Compound & Symmetry & System & lab value & Functional & Remark & Result \\
\hline
Y$_{4}$As$_{2}$Se$_{3}$ & P$\bar{6}$m2, hexagonal & - & - & r²SCAN & - & V/N 27.7 A^3/atom \\
HfSSe & P3m1, trigonal & +6.75% shear strain between [1-100] and [0001] & - & rev-vdW-DF2 & without LO-TO splitting & top zone-centre optical mode 302 cm⁻¹ \\
stannite-type Cu$_{2}$ZnGeTe$_{4}$ & - & -1% biaxial strain in the (100) plane & unstrained Cu2ZnGeTe4 (I-42m): c = 11.918 Å (reported as stannite, Cu/Zn disorder likely, X-ray diffraction); unstrained Cu2ZnGeTe4 (stannite, I-42m): density 6.067 g/cm³ (300 K, X-ray) & r²SCAN & - & c-axis length 11.87 Å; D$_{calc}$ 5.972 g/cm^3; average nearest-neighbor distance 2.572 Å; distance from tellurium to the closest atom in its first coordination shell 2.546 Å; longest Te–neighbour distance in the first coordination sphere 2.660 Å; (100) out-of-plane strain 1.122 % \\
LaTiFe$_{4}$Si$_{4}$ & C2/m, monoclinic & +3% uniaxial strain along [010] & - & BLYP & - & electronic DOS in a window of about ±0.2 eV centered on the Fermi energy 0.835 states/eV per atom \\
Ta$_{3}$NbC$_{3}$Si & Immm, orthorhombic & - & - & LDA & - & V/N 12.1 A^3/atom \\
ordered InP$_{0.5}$As$_{0.5}$ & P$\bar{4}$m2, tetragonal & - & - & GGA-PBEsol & - & V/N 26.8 A^3/atom \\
bcc iron & - & +3% biaxial strain in the (001) plane & - & MEAM (force field) & - & strain energy 14.49 meV/atom; average in-plane stress (σ$_{xx}$ + σ$_{yy}$)/2 (tensile > 0) 6.460 GPa \\
FeTeS & Pmn2$_{1}$, orthorhombic & +2.25% shear strain between [001] and [100] & - & GGA-PBEsol & - & calculated electronic band gap 0.31 eV \\